| crystal | system | functional | remark | formation energy at the electrode's Fermi level (against graphite) [eV] |
|---|---|---|---|---|
| C_i in an m-HfO2(010) stack with TiN(001) electrodes on both sides | 2.1 Å from the electrode's outer plane at interface 1, 9.4×10¹³ per cm² | r2SCAN | one site in one model; the defect moves or rebonds away from this site; includes another atom's leaving its site; includes a wider rearrangement of the stack; not checked against measurements | -0.82 |